{"compound": "Mg2Cu2Zn", "space_group": "C2/c", "method": "DFT-r2SCAN", "shear modulus [GPa]": 32.8, "elastic modulus (E) [GPa]": 85.8, "Poisson's ratio": 0.31, "density ρ [g/cm^3]": 5.11, "bulk modulus B [GPa]": 73.3, "universal anisotropy factor AU": 0.61}
{"compound": "BiSr2Sb2", "space_group": "Immm", "method": "r²SCAN+rVV10", "11 component of the elastic stiffness tensor in Voigt notation [GPa]": 69.9, "12 component of the elastic stiffness tensor in Voigt notation [GPa]": 40.4, "13 component of the elastic stiffness tensor in Voigt notation [GPa]": 24.5, "22 component of the elastic stiffness tensor in Voigt notation [GPa]": 85.6, "23 component of the elastic stiffness tensor in Voigt notation [GPa]": 9.8, "33 component of the elastic stiffness tensor in Voigt notation [GPa]": 83.1}